DFT results

Calculations on the reaction Si-O + HF → Si-F + H-O of one molecule with one Si-O bond in SiO2 in non-crystalline form (for one representative 1.63 Å Si–O bond, attacked Si coordinated by 4 O, leaving O by 2 Si, Si–O–Si angle 126°) with PBE0-D3(BJ) on r2SCAN+rVV10 geometries (remark: barely checked against measurements; a learned potential made the glass; probably about 0.2 eV too low, to judge by coupled cluster on molecules; the highest of 2 saddles) yield an E_TS (vs. free gas + empty glass) of 1.10 eV and a barrier height from the molecule's lowest-energy configuration adjacent to the bond of 1.44 eV.